formula; space group; functional; remark; energy of mixing from Ga2AlAs2P and Ga2AlN2P in the I-4m2 structure [meV/atom]
Al2 As1 Ga4 N3 P2; C2; PBE+D3(BJ); doubtful: it includes the strain energy of another functional's geometry; 81.93